Crystal & Symmetry & Case & Method & Remark & Substitution energy E$_{sub}$ [eV] \\
\hline
AlGa$_{5}$NP$_{5}$ & #6 & Cd-for-Ga substitution (site 4 of 5), 1 of 10 replaced & DFT (r2SCAN) & - & 1.7 \\
Cd$_{4}$Se$_{3}$Te & #160 & P-for-Se substitution (site 3 of 3), 1 of 12 replaced & DFT (r2SCAN) & - & 2.2 \\
CsCuS & #63 & P-for-S substitution, 1 of 12 replaced & MACE-MPA-0+D3(BJ) (machine-learned potential) & - & 2.1 \\
Br$_{2}$I$_{2}$Pt & #12 & S-for-Br substitution, 1 of 10 replaced & PET-OMat-S+D3(BJ) (machine-learned potential) & - & 1.7 \\
CdHgTe$_{4}$Zn$_{2}$ & #8 & Ga-for-Hg substitution, 1 of 4 replaced & PET-OMAD-S (machine-learned potential) & - & -0.1 \\
AlLa$_{9}$Sn$_{2}$ & #123 & As-for-Sn substitution, 1 of 4 replaced & DFT-PBEsol & - & -0.3 \\
orthorhombic ruthenium diboride & - & Lu-for-Ru substitution, 1 of 8 replaced & hybrid DFT (HSE06) & - & 2.8 \\
betaII-lithium iron silicate & - & Cu-for-Fe substitution, 1 of 4 replaced & hybrid DFT (HSE06) & doubtful: it includes the strain energy of another functional's geometry & 2.6 \\
Co$_{2}$Hf$_{3}$Zr & #26 & Ni-for-Co substitution (next to 5 Hf and 2 Zr), 1 of 8 replaced & BEEF-vdW & - & -0.1 \\
A15 V3Au & Pm-3n & Ag substituting for V, 1 in 24 & DFT-PBEsol & - & 0.9 \\
NiAs-type aluminum phosphide & #194 & Mo-for-Al substitution, 1 of 24 replaced & DFT (r2SCAN) & - & 0.6 \\
As$_{5}$In$_{6}$P & #146 & Sn-for-As substitution (site 2 of 3), 1 of 20 replaced & MACE-MPA-0 (machine-learned potential) & - & 0.9 \\
B20 AlPt & - & Ir-for-Al substitution, 1 of 32 replaced & DFT (r2SCAN) & - & 3.4 \\
C$_{4}$MoNb$_{2}$Ti & #119 & Fe-for-Mo substitution, 1 of 4 replaced & OFR2 & doubtful: it includes the strain energy of another functional's geometry & 1.9 \\
MoS$_{3}$SeV & #25 & P-for-S substitution (site 2 of 3), 1 of 12 replaced & rVV10 & - & 1.8 \\
OSeTe & #11 & Sb-for-Se substitution, 1 of 8 replaced & rVV10 & - & 1.1 \\